First-principles data

At the rev-vdW-DF2 level, H₂O₂(ads) → 2 OH(ads) on Mo(110) with 8.9 preadsorbed Cl atoms per nm² (simulation cell of 1.12 nm² in the surface plane) (remark: the barrier may be too high, as the path starts above the reactants' lowest state; the layer rearranges into a higher form than its reference, and a lower one may exist; the saddle is mainly another motion than the bond's breaking) shows an oxygen–oxygen distance in the transition structure (bond being broken) of 1.46 Å, an abs(ν_imag) at the TS, rigid slab of 9 1/cm, a net Bader charge on the adsorbate in the activated complex of -0.08 e and a ZPE difference between transition state and initial state of 0.00 eV.